1. ordered Na0.5Li0.5TiIrSn [P-4m2, no. 115]: PBEsol strong-absorption onset (α = 10 μm⁻¹) 1.518 eV, reflectivity R(λ = 589 nm) 61.78 %, 589 nm refractive index 4.933, extinction coefficient κ (λ = 589 nm) 4.052, 193 nm refractive index 1.659, extinction coefficient κ (λ = 193 nm) 2.287
2. ZnCoIrZr [F-43m, no. 216], Pt_Ir, 1 of 8 replaced: mBEEF electron spin polarization in an energy window around E_F -16.17 %, largest local spin magnetic moment μ_spin 1.220 μB
3. AlGa2Au3, slab model of the (001) surface, thickness ≈ 10 Å, indexed as {001} in the underlying tetragonal cell, Cu substituted for the outermost Au: PBEsol average nearest-neighbor distance 2.490 Å, distance between the outermost atomic planes 8.308 Å, first-neighbor distance from a substitutional site to the film's host atoms 2.362 Å
4. Hf2Co3Si4 [P21/c], (001) surface, 7.2 Å film: HSE06 near-Fermi-level density of states (DOS, window half-width ≈ 0.2 eV) 0.350 states/eV per atom